{"compound": "ordered Mg₀.₇₅Zn₀.₂₅O", "space_group": "P4/mmm, no. 123", "system": "-3.6% uniaxial strain along [001], other dimensions held", "method": "DFT (PBE)", "avg. NN distance r_NN [angstrom]": 2.050, "min. O–1NN distance [angstrom]": 2.033, "longest O–neighbour distance in the first coordination sphere [angstrom]": 2.137}
{"compound": "InAlP2", "space_group": "P3m1", "system": "+1% biaxial strain in the (0001) plane", "method": "DFT (PBE)", "lowest zone-centre optic mode frequency (negative when imaginary) [cm-1]": 47.78}
{"compound": "AlB2-type LuSi₂", "system": "+1.5% biaxial strain in the (0001) plane", "method": "DFT (PBE)", "density of states N(E) averaged over approximately E_F ± 0.2 eV [states/eV per atom]": 0.515, "avg. Fermi velocity v_F [10⁵ m/s]": 7.142, "ΔE vs. the undeformed cell [meV atom⁻¹]": 4.238, "half-trace of the in-plane stress tensor (compression negative) [GPa]": 2.800}
{"compound": "Ta2NbRu3", "space_group": "P4/mmm", "system": "+2.25% shear strain between [100] and [001]", "method": "DFT (PBEsol)", "density of states N(E) averaged over approximately E_F ± 0.2 eV [states/eV per atom]": 0.760, "ΔE vs. the undeformed cell [meV atom⁻¹]": 2.003, "τ_shear [GPa]": 1.792}
{"compound": "Al₅B₂As₇", "space_group": "R3m, no. 160", "method": "DFT (PBEsol)", "m_h* (harmonic average over directions) [mₑ]": 0.179}
{"compound": "LiZr2S4", "space_group": "C2/m", "system": "-3.6% biaxial strain in the (100) plane", "method": "DFT (PBEsol)", "volume per atom [Å3/atom]": 18.6}
{"compound": "Mg3Zn4O7", "space_group": "R3m", "system": "R3m order with 43% unlike pairs", "method": "rigid-ion Morse (force field)", "total energy with respect to the R3m configuration with 29% unlike-atom pairs [meV atom⁻¹]": -0.106}
{"compound": "Cu", "method": "EAM (force field)", "highest Γ-point phonon frequency of the simulation cell [cm-1]": 278.2}
{"compound": "ordered W₀.₅Mo₀.₅GeSi", "space_group": "Amm2, no. 38", "method": "DFT (r2SCAN)", "theoretical band gap [eV]": 0.00}
{"compound": "high quartz (SiO₂)", "method": "revPBE", "ΔH_f [eV per atom]": -2.68, "experiment": "SiO2 (phase not stated): formation enthalpy = -908.3 kJ/mol, or -3.138 eV/atom (298 K)"}
{"compound": "ordered Ga₀.₅Al₀.₅As₀.₅Sb₀.₅", "space_group": "R3m, no. 160", "method": "rSCAN", "theoretical band gap [eV]": 0.00}
{"compound": "Hf3SnO8", "space_group": "P-4m2", "system": "at 12 GPa", "method": "HSE06@PBE", "theoretical band gap [eV]": 4.23}
{"compound": "ZrTaSiGe", "space_group": "Pmm2, no. 25", "system": "+0.5% biaxial strain in the (010) plane", "method": "DFT (PBEsol)", "longest Zr–neighbour distance in the first coordination sphere [angstrom]": 3.182, "strain perpendicular to the (010) plane [%]": -0.475}
{"compound": "copper niobium oxide (CuNbO₃)", "space_group": "R3̄c, no. 167", "system": "-3.6% uniaxial strain along [1-100], other dimensions held", "method": "DFT (LDA)", "remark": "doubtful", "m_h* (harmonic average over directions) [mₑ]": 1.748}
{"compound": "GeSSe", "system": "sheet", "method": "DFT (PBEsol)", "remark": "doubtful", "ionization energy [eV]": 5.94}
{"compound": "LaYH₆O₆", "space_group": "P6̄, no. 174", "method": "DFT (PBEsol)", "conduction-band effective mass [mₑ]": 0.55}